Q: What does r2SCAN+rVV10 give for Cs$_{2}$UHfS$_{6}$ in R$\bar{3}$m?
A: The computed E$_{g}$^dir (with SOC) is 0.28 eV.

Task: estimate the r²SCAN result for Zn$_{12}$InGa$_{7}$ in R$\bar{3}$m.
Answer: plasma frequency 5.95 eV, rms Fermi velocity ⟨v_F²⟩^(1/2) 8.88 ×10⁵ m/s, ρλ 13.2 ×10⁻¹⁶ Ω m², plasma frequency along the direction where it is lowest 5.63 eV, maximum plasma frequency 6.10 eV and figure of merit ρλ along the optimal transport axis 12.6 ×10⁻¹⁶ Ω m²

Q: What does r2SCAN+rVV10 give for Rb$_{3}$Ce$_{2}$ScS$_{6}$ in C2/m?
A: The opposite-spin valence band edge below the VBM is 2.01 eV and the onset of opposite-spin states above the bottom of the conduction band is 0.10 eV.

Q: What does r²SCAN give for Sr$_{2}$InTiS$_{5}$ in Cmc2$_{1}$?
A: The stiffness coefficient c$_{44}$ is 29.4 GPa, the stiffness coefficient c$_{55}$ is 29.5 GPa and the stiffness coefficient c$_{66}$ is 30.5 GPa.

Q: What does r2SCAN+rVV10 give for C13H16N4O3 in P-1?
A: The electron effective mass along b is 2.2 m₀ and the effective electron mass at 4° to the a* axis is 25 m₀.

Task: estimate the r²SCAN result for ScHf$_{2}$As$_{3}$ in C2/m.
Answer: volume 20 Å³ per atom

Q: What does r²SCAN give for Co$_{2}$AlSi$_{2}$ in P$\bar{3}$m1?
A: The Co 3d partial density of states at the Fermi level per eV per Co atom is 0.44, the Al 3p partial density of states at the Fermi level per eV per Al atom is 0.12 and the Si 3p partial density of states at the Fermi level per eV per Si atom is 0.12.

Q: What does r²SCAN give for SmIr$_{2}$Si$_{2}$ in I4/mmm?
A: The imaginary part of the interband dielectric function at 3 eV is 10 and the imaginary part of the interband dielectric function at 5 eV is 9.4.

Task: estimate the r2SCAN+U+rVV10 result for Cs2KMn2Br7 in I4/mmm.
Answer: valence-band separation E$_{v1}$ − E$_{v2}$ within the VBM spin channel 0.00 eV

Task: estimate the r²SCAN result for Tl$_{3}$YAs$_{2}$O$_{6}$ in P$\bar{3}$m1.
Answer: r²SCAN bandgap excluding SOC 2.95 eV

Q: What does r2SCAN+U give for MgCrP2O7 in C2?
A: The bulk modulus divided by modulus of rigidity is 1.88, the longitudinal elastic wave velocity (v$_{l}$) is 7.75 km/s, the shear-wave speed c$_{s}$ is 4.32 km/s, the Debye-averaged speed of sound is 4.81 km/s, the Debye temperature θ$_{D}$ is 644 K and the minimum lattice thermal conductivity κ$_{min}$ is 1.8 W m-1 K-1.

Q: What does r²SCAN give for Na$_{2}$PbP$_{2}$O$_{7}$ in P$\bar{1}$?
A: The conduction-band effective mass at 19° from [110] is 0.73 m₀, the conduction-band effective mass at 5° from [101] is 1.5 m₀ and the conduction-band effective mass at 23° from [1$\bar{1}$$\bar{1}$] is 2.8 m₀.